Computed values

K2TeI4 [I4/mmm] by BEEF-vdW => energy of formation -1.1 eV per atom
Mg2ZnO3 [P21/m] by r²SCAN => energy of formation -2.5 eV per atom
AgTlS [P-6m2] by RPA@r2SCAN => energy of formation -0.3 eV per atom [observed: AgTlS (phase not stated): formation enthalpy -73.3 kJ/mol (298 K, EMF)]
Sc4C2SbAs [P-6m2] by MS-PBEl => energy of formation -0.9 eV per atom
HfFeIrAl [F-43m] by MACE-MPA-0 (machine-learned potential) => energy of formation -0.7 eV per atom
HfNbCGa [P63mc] by MACE-MPA-0 (machine-learned potential) => energy of formation -0.7 eV per atom
Ta2Nb3V [R-3m] by WC (remark: doubtful: it includes the strain energy of another functional's geometry) => energy of formation 0.1 eV per atom
TiVCN [P4mm] by GGA-PBEsol => energy of formation -1.1 eV per atom
Mo2NiRh [Pmm2] by PET-OMat-S (machine-learned potential) => energy of formation -0.1 eV per atom
Y2HfIn3 [P4/mmm] by r2SCAN+SOC => energy of formation -0.5 eV per atom
La2AgCd3 [P-6m2] by PBEsol+SOC (remark: doubtful: it includes the strain energy of another functional's geometry) => energy of formation -0.4 eV per atom
ZrTiGeS6 [P3m1] by r²SCAN (remark: doubtful: it includes the strain energy of another functional's geometry) => energy of formation -1.2 eV per atom
Mg3PtZn3Ge2 [P-62m] by HSE06 => energy of formation -0.3 eV per atom
AgCd2GaSe4 [I-42m] by AM05 (remark: doubtful: it includes the strain energy of another functional's geometry) => energy of formation -0.5 eV per atom
Y2PBi [P4/nmm] by PET-MAD-S 1.6 (machine-learned potential) => energy of formation -1.1 eV per atom
BePbPAs [I212121] by GGA-PBEsol => energy of formation 0.0 eV per atom